1. the reaction Co(tmeda)Cl2* → Co(CH3N(CH3)CH2CHN(CH3)CH3)Cl2* + H* on Si-terminated CoSi2(111) precovered with 6.1 Co per nm², 1.49 nm² cell, tmeda: tetramethylethylenediamine: r²SCAN+rVV10//rev-vdW-DF2 (remark: the same calculation in rev-vdW-DF2 missed its lab check on clean surfaces' barriers; an adsorbed state may be short-lived; the barrier may be too high, as the path starts above the reactants' lowest state) activation barrier relative to the adsorbed reactant 1.51 eV
2. monoclinic O2Zr [P21/c, #14], calcium–vacancy defect pair (CaZr–VO), charge -1, spin 1/2, on the O site with 3 Zr at a mean 2.09 Å, about C1 symmetry, nucleus: O with 4 Zr at 2.10 to 2.27 Å, 4.97 Å from the atom with the most spin: HSE06 p-projected spin magnetization within the atom's PAW sphere 0.004 electrons
3. N diffusion along the Σ17 (410)[001] symmetric tilt grain boundary in fcc Cu: RPBE (remark: the same calculation in r2SCAN missed its lab check) relative energy of substitutional N, referenced to the most stable N state there 0.71 eV, interstitial nitrogen energy relative to the most stable nitrogen state there 0.00 eV
4. monoclinic O3W [P21/c, #14], nickel in an interstitial position (Ni_i): r²SCAN with HSE06 band edges (remark: a lower state may be missing; less sure for a partly filled d or f shell; the host's gap is unsure) (4+/3+) transition level above the valence band 0.74 eV, (4+/3+) transition level below the conduction band 2.36 eV, (3+/2+) triple donor level above the valence band 1.50 eV, (3+/2+) triple donor level below the conduction band 1.61 eV
5. the reaction MoBr3* → MoBr2* + Br* on Mo/Si-terminated tetragonal MoSi2(110): harmonic transition-state theory on optB88-vdW//rev-vdW-DF2 (remark: the same calculation in rev-vdW-DF2 missed its lab check on barriers; no saddle, and the path may rise further) log10(k1/s⁻¹), forward step, T = 200 °C 11.7, log10(k1/s⁻¹), forward step, T = 300 °C 11.8, log10(k1/s⁻¹), forward step, T = 400 °C 11.9, log10 of the reverse rate coefficient in s⁻¹ per surface site at 300 °C, for unit coverages of the reacting species 12.3
6. β-CSi, boron–phosphorus defect pair (BC–PSi), 3C polytype, charge +1, spin 1/2, about Cs symmetry, nucleus: C with 4 Si at 1.88 to 1.91 Å, 3.07 Å from the atom with the most spin, mean of 2 alike: r²SCAN on HSE06 geometries (remark: probably depends on the cell's size; in a test radical the isotropic part was over 25% off the all-electron value) carbon-13 contact hyperfine coupling 20.1 MHz, dipolar ¹³C hyperfine coupling constant T (A∥ = a_iso + 2T) 8.77 MHz
7. diffusion of the interstitial Cu along the Σ7 (321)[-111] symmetric tilt grain boundary in rock-salt TiN: r2SCAN (remark: not checked against measurements) defect formation energy at the boundary minus that of the same defect in bulk TiN -5.74 eV
8. a rearranged form of fluorinated rutile TiO2(110), with terminal F and bridging F, after replacing 2.6 O per nm² by 2 F each, 1.15 nm² cell: r²SCAN+rVV10 (remark: a rebuilt layer, which a real surface needn't reach; sensitive to the slab's thickness) valence band maximum of the slab's upper half relative to vacuum -9.23 eV, lowest unoccupied state in the upper half of the slab, referenced to the vacuum level -5.95 eV
9. sinoite (N2OSi2), aluminum–phosphorus defect pair (AlSi–PSi), C1-symmetric defect with net charge 0: r2SCAN bond length r(P–O) in the defect centre 1.518 Å, net integrated spin magnetization 0 μB
10. In-Zn-O in the amorphous phase (In:Zn at. ratio 1:5), Zn atom (bonded to 3 O and 1 H; to 3 O without the defect; 1.68 Å from the defect) at interstitial H (charge -1; as H on metal; nearest metals Zn at 1.7 Å, Zn at 1.7 Å, Zn at 2.9 Å, Zn at 3.1 Å and Zn at 3.2 Å): r2SCAN (remark: not checked against measurements; a learned potential made the glass; usually not the lowest form at this charge; without the cell's charged background, about 0.2 eV higher per unit of positive charge; with the core hole its sign may differ) Zn 1s binding energy shift in the initial-state approximation, relative to the Zn mean in the pristine film 0.14 eV, change in the atom's initial-state Zn 1s binding energy on introducing the defect -0.51 eV
11. hexagonal NNb [P-6m2, #187], Ti_i migration: PBEsol on r²SCAN geometries (remark: not checked against measurements; a lower path may be missing) migration energy along [001] 1.43 eV, upper bound on the 3D migration barrier 1.78 eV, formation energy of the highest transition state for Ti migration, referenced to bulk Ti 10.94 eV
12. wurtzite ZnO alloyed with Mn at 8.33% of the cation sites, zero pressure, single Zn44Mn4O48 SQS realization, lowest switching path found with all atoms free to move independently, 48 f.u.: r²SCAN+rVV10 transition-state volume per cation 24.11 Å3, c/a ratio in the transition-state geometry 1.597
13. P substitution for Si at the Si-terminated CoSi2(111) ∥ N-terminated wurtzite AlN(000-1) CSL interface, optimal segregation site, A = 1.10 nm² per solute, coincidence lattice of 9:13 surface meshes, azimuthal rotation 13.9°, AlN strained by 0.7% and 0.7%: r2SCAN (remark: an idealized interface, with no sites tried inside the AlN) closest P-Co separation at the solute atom 2.14 Å, closest P-Si separation at the solute atom 2.31 Å, Bader charge of the phosphorus solute -0.74 e, site volume of the P solute from Voronoi tessellation 13.2 Å3
14. gaseous Ir(OAc), name: (acetato)iridium: G0W0@ωB97X-D3(BJ)//ωB97X-D3(BJ) (remark: not checked against measurements; a ground state's spin is unsure) ionisation energy of occupied level 1, counted from the highest, degenerate levels grouped 7.9 eV, ionisation energy of occupied level 2, counted from the highest, degenerate levels grouped 8.1 eV, ionisation energy of occupied level 3, counted from the highest, degenerate levels grouped 8.3 eV, ionisation energy of occupied level 4, counted from the highest, degenerate levels grouped 8.7 eV, ionisation energy of occupied level 5, counted from the highest, degenerate levels grouped 9.0 eV, ionisation energy of occupied level 6, counted from the highest, degenerate levels grouped 9.0 eV
15. 2-atom Sb cluster on bare β-Si3N4(0001), without surface reaction: rev-vdW-DF2 (remark: the same calculation in r2SCAN+rVV10 missed its lab check; the surface is metastable, as it has a lower form) energy of the heaped or upright form relative to the flat-lying form 3.11 eV
16. gas-phase reaction MoCl3(NMe2)2 → MoCl3(NMe2) + NMe2: a collision-limit estimate on ωB97M-V//PBE0-D3(BJ) (remark: not checked against measurements; unsure, as CCSD(T) disagrees) log10 of the upper-bound first-order rate constant (s⁻¹) in the high-pressure limit at 200 °C 0.1
17. orthorhombic MoN [Pnma, #62], iron diffusion by exchange with a vacancy, Mo-site substitution plus Mo vacancy, b < c < a cell convention: PBEsol on r²SCAN geometries (remark: the same calculation in r2SCAN missed its lab check; the perfect host can distort, which makes this less sure) activation energy of diffusion at a fixed vacancy concentration 2.44 eV
18. near-interfacial V_Si center in a SiO2-on-Si(111) stack, 4.0 Å on the Si side of interface 1, site bonded to 4 Si atoms: HSE06 (remark: one site in one model; this method missed its lab check) a_iso (29Si, atom with the most spin, q = +1) -154.7 MHz
19. ligand redistribution SiF4(g) + SiH2I2(g) → SiF3I(g) + SiH2FI(g): PW6B95-D3(BJ)//ωB97X-D3(BJ) (remark: not checked against measurements) Δ‡H at 298 K (singlet PES, referenced to separated reactants) 154.1 kJ/mol
20. amorphous phase of In-Ga-Zn-O with 3:1:1 cation stoichiometry, In atom (bonded to 6 O; 3.19 Å from the defect) at interstitial H (charge -1; as a hydroxyl; nearest metals Zn at 2.5 Å, Ga at 2.7 Å, In at 2.7 Å, Zn at 2.7 Å and In at 2.9 Å): HSE06 on r²SCAN geometries (remark: such values missed their lab check, which had only other elements; a learned potential made the glass; it may ionize in a larger cell; metals trap two of the electrons, and in HSE06 such forms are almost never as stable as charge +1) ¹¹⁵In nuclear quadrupole coupling constant (C_Q) -269 MHz
21. 2H-AlN, substitutional arsenic impurity at the aluminum site (AsAl), net spin moment: 0 μB for charge +2, 1 μB for charge +1: HSE06 (remark: one charge is never the lowest (negative U)) (2+/+) double donor level above the valence band 3.61 eV, (2+/+) double donor level below the conduction band 1.99 eV
22. bare wurtzite ZnO(10-10), reaction H2 → H* + H* (dissociative adsorption), 1.34 nm² cell: r²SCAN+rVV10 ZPVE correction to ΔE‡ referenced to the adsorbed reactants -0.01 eV, zero-point correction to ETS − E(separated reactants) 0.09 eV, change in zero-point energy upon adsorption, before any reaction 0.10 eV
23. Ga-Zn-O in the amorphous phase (Ga:Zn at. ratio 1:1), O atom (bonded to 2 Ga and 2 Zn at 1.88 to 2.11 Å), sample 4, generated by quenching, no defect introduced: HSE06 on r²SCAN geometries (remark: such values missed their lab check; a learned potential made the glass) ¹⁷O quadrupole coupling C_Q (eQV_zz/h) 2.89 MHz
24. Ga-Zn-O in the amorphous phase (Ga:Zn at. ratio 5:1), Ga atom (bonded to 4 O; 1.65 Å from the defect) at an O vacancy (charge +2; the missing O was bonded to 2 Ga and 1 Zn; nearest metals Ga at 1.6 Å, Ga at 2.4 Å, Zn at 2.8 Å, Ga at 3.4 Å and Ga at 3.6 Å): HSE06 on r²SCAN geometries (remark: such values missed their lab check; a learned potential made the glass) C_Q(⁷¹Ga) -10.6 MHz
25. the reaction 2 NiCp2(g) + 3 AlI3(g) + 13/2 H2(g) → Ni2Al3(s) + 4 CpH(g) + 9 HI(g): ωB97M(2) with measured sublimation enthalpies and rev-vdW-DF2's formation energy of the solid (remark: the same calculation in ωB97M-V missed its lab check) heat of reaction at 298 K (ΔH) 5.89 eV
26. Ga-Zn-O in the amorphous phase (Ga:Zn at. ratio 1:2), Zn atom (with a share of the trapped electrons; neighbours O at 1.89, 2.03 and 2.28 Å; nearest metal Zn at 2.47 Å; 3.88 Å from the defect) at interstitial H (charge -1; as a hydroxyl; nearest metals Zn at 2.4 Å, Zn at 2.4 Å, Zn at 2.7 Å, Zn at 2.9 Å and Ga at 3.3 Å): LAK on r²SCAN geometries (remark: such values missed their lab check; a learned potential made the glass; metals trap two of the electrons, and in HSE06 such forms are almost never as stable as charge +1; includes a lasting rearrangement of the glass) zinc-67 quadrupolar coupling C_Q 33.6 MHz, quadrupolar asymmetry parameter ηQ 0.60
27. HCOOH* → CHOH* + O* on acac-precovered Ru(0001) (2.5 acac/nm²), 1.59 nm² cell, acac: acetylacetonate: r²SCAN+rVV10//rev-vdW-DF2 (remark: not checked against measurements) ΔE_rxn (species adsorbed separately) -0.79 eV
28. OH-terminated α-cristobalite SiO2(101) with 4.9 single Si-OH groups per nm², band of the O-H stretch of weakly hydrogen-bonded OH bonded to Si (the 2nd highest in wavenumber of 3 such; one mode per cell) at the reacting site after the step Zr-O-H* + HfCl4 → Zr-O-HfCl3* + HCl (earlier: ZrCl4 binds at O-H and loses Cl as HCl, then H2O replaces the grafted group's Cl with OH, releasing HCl (three times)), 1.6 nm² per periodic cell: PBEsol (remark: the product may have lower forms) average interatomic distance in the bonds that stretch 0.981 Å
29. second transition state in the aqueous cleavage of the Si-O bond of Si(CH2Cl)(CH3)2-OSiH3 (a cluster model of a silylated oxide or low-k film) by OH⁻, 3 further explicit waters, etchant at 1 mol/L, associative path; at this point: Si-O breaks: B3LYP-D4/C-PCM length of the Si–O bond to the leaving group 2.511 Å, imaginary frequency (absolute value) 77 cm-1
30. wet-etch step in which aqueous OH⁻ with N(CH3)4⁺ cleaves the Ge-Ge bond of Ge(GeH3)3-GeH3 (cluster model of Ge), 3 additional explicit water molecules, 1 M preassociated etchant, direct pathway without adduct formation: PBE0-D3(BJ)/SMD//B3LYP-D4 (remark: this method missed its lab check; ωB97M-V's barriers for Ge and SiGe are far above those from measured etch rates) overall free-energy barrier ΔG‡ (25 °C, largest climb from the reactants or any earlier minimum) 106.8 kJ/mol, log10 of the Eyring rate constant per bond (s⁻¹) at 25 °C and 1 M preassociated etchant -5.9
31. H-terminated Ge(100)-(2×1) (one H per dimer atom), etch step (*Ge)2(*GeH)GeH + Br(g) → (*Ge)2(*GeH)Ge• + HBr(g) (Br• taking H), A_cell = 1.28 nm²: r²SCAN+rVV10 (remark: the path is probably at a poor site) Δμ⊥ per cell (outward positive, post-step minus pre-step surface, any gas product gone) -0.02 e Å
32. amorphous phase of In-Ga-Zn-O with 1:4:1 cation stoichiometry, Ga atom (bonded to 5 O; 2.89 Å from the defect) at an O vacancy holding one H (charge -1; as H on metal; the missing O was bonded to 2 Ga; nearest metals Ga at 1.9 Å, Ga at 2.3 Å, Zn at 2.6 Å, Ga at 2.9 Å and Zn at 3.0 Å): HSE06 on r²SCAN geometries (remark: such values missed their lab check; a learned potential made the glass; metals trap two of the electrons, and in HSE06 such forms are almost never as stable as charge +1) C_Q(⁷¹Ga) 10.6 MHz